GGA-PBEsol predicts that the point defect V_Pd (q = 0) (4-fold site) in Pd6Ge2S (#157) (27 atoms/cell) has a density of states within about 0.4 eV of the Fermi level of 0.386 states/eV per atom.